Calculated properties

According to r²SCAN, Ba2Pt6SnP [C2/m] has a L* of 77, a CIELAB a* of -1, a b* of 3 and a CIE 1976 a,b chroma of 3. According to r²SCAN, Ga2Al2Sn [P4/mbm] has a L* of 97, a CIELAB a* of 0.00, a b* of 0.00 and a CIE 1976 a,b chroma of 0.00. At the r²SCAN level, Y3C2 [R-3c] shows a L* of 68, a CIELAB a* of -1, a b* of 6 and a CIE 1976 a,b chroma of 6. At the r²SCAN level, Ti5Co4In [P4/mmm] shows a L* of 75, a CIELAB a* of 2, a b* of -3 and a CIE 1976 a,b chroma of 4. At the r²SCAN level, CaAu5Ge2 [Immm] shows a L* of 81, a CIELAB a* of -1, a b* of 10 and a CIE 1976 a,b chroma of 11. According to r²SCAN, ScRh4ZnGa2 [P4/mmm] has a L* of 76, a CIELAB a* of -5, a b* of 4 and a CIE 1976 a,b chroma of 7. According to r²SCAN, Sc2HfCu4Ge4 [Immm] has a L* of 76, a CIELAB a* of -1, a b* of -1 and a CIE 1976 a,b chroma of 1. According to r²SCAN, Y2Cd3Pb3 [Pmmm] has a L* of 86, a CIELAB a* of -1, a b* of 3 and a CIE 1976 a,b chroma of 3. According to r²SCAN, Ba2AgAu3Sn4 [P-4m2] has a L* of 74, a CIELAB a* of 2, a b* of -2 and a CIE 1976 a,b chroma of 3. At the r²SCAN level, Ti2NbNi2Zn2 [R-3m] shows a L* of 77, a CIELAB a* of 0.00, a b* of -1 and a CIE 1976 a,b chroma of 1. According to r²SCAN+rVV10, La3SbPO [P2_1/m] has a L* of 61, a CIELAB a* of -1, a b* of -1 and a CIE 1976 a,b chroma of 1. At the r²SCAN level, Ca2Pd4InSn3 [P-4m2] shows a L* of 87, a CIELAB a* of -5, a b* of 19 and a CIE 1976 a,b chroma of 20. According to r²SCAN, SrAsP2 [C2/m] has a L* of 67, a CIELAB a* of -2, a b* of 0.00 and a CIE 1976 a,b chroma of 2. At the r²SCAN level, La2AgAu3Sn4 [P-4m2] shows a L* of 79, a CIELAB a* of 0.00, a b* of 1 and a CIE 1976 a,b chroma of 1. At the r²SCAN+rVV10 level, BiInSe2 [C2/m] shows a L* of 68, a CIELAB a* of 0.00, a b* of -4 and a CIE 1976 a,b chroma of 4. According to r²SCAN, Y3Mg3PdAg2 [P-62m] has a L* of 84, a CIELAB a* of -3, a b* of 15 and a CIE 1976 a,b chroma of 15. According to r²SCAN, CuAsO3 [R-3] has a L* of 53, a CIELAB a* of -6, a b* of 2 and a CIE 1976 a,b chroma of 6. According to r²SCAN, Zr2NbB6 [P6/mmm] has a L* of 74, a CIELAB a* of 1, a b* of -1 and a CIE 1976 a,b chroma of 1. At the r²SCAN level, Mg6AlO8 [Fm-3m] shows a L* of 10, a CIELAB a* of 8, a b* of -9 and a CIE 1976 a,b chroma of 12. At the r²SCAN level, La4ScAg5 [P4/mmm] shows a L* of 75, a CIELAB a* of 0.00, a b* of -1 and a CIE 1976 a,b chroma of 1. At the r²SCAN level, Ba3In2Ga3 [P63/mmc] shows a L* of 79, a CIELAB a* of -4, a b* of 1 and a CIE 1976 a,b chroma of 4. At the r²SCAN+rVV10 level, LaIrBr [P-3m1] shows a L* of 68, a CIELAB a* of -1, a b* of 1 and a CIE 1976 a,b chroma of 1. According to r²SCAN, Cu2HfIn [Fm-3m] has a L* of 73, a CIELAB a* of 7, a b* of 5 and a CIE 1976 a,b chroma of 9. According to r²SCAN, Sc2Pd4GaSi [Amm2] has a L* of 75, a CIELAB a* of 1, a b* of 4 and a CIE 1976 a,b chroma of 4. At the r²SCAN level, PdGa [P213] shows a L* of 82, a CIELAB a* of -6, a b* of 7 and a CIE 1976 a,b chroma of 9. At the r²SCAN level, Zr3Rh4Sn [Pm] shows a L* of 77, a CIELAB a* of -3, a b* of 1 and a CIE 1976 a,b chroma of 3. At the r²SCAN level, Lu4AsS3 [I4/mmm] shows a L* of 69, a CIELAB a* of 29, a b* of 47 and a CIE 1976 a,b chroma of 56. According to r²SCAN, Sr3Pd3Zn [Cmcm] has a L* of 75, a CIELAB a* of 0.00, a b* of 7 and a CIE 1976 a,b chroma of 7. According to r²SCAN, Sr2Pd6As5 [I4/mmm] has a L* of 75, a CIELAB a* of 3, a b* of 11 and a CIE 1976 a,b chroma of 11. At the r²SCAN level, Y6GaAl2 [Immm] shows a L* of 78, a CIELAB a* of 0.00, a b* of 5 and a CIE 1976 a,b chroma of 5. According to r²SCAN, LaYAgIn [F-43m] has a L* of 76, a CIELAB a* of 2, a b* of -4 and a CIE 1976 a,b chroma of 4. According to r²SCAN, Sr4PtAg [P4/mmm] has a L* of 91, a CIELAB a* of -10, a b* of 16 and a CIE 1976 a,b chroma of 19.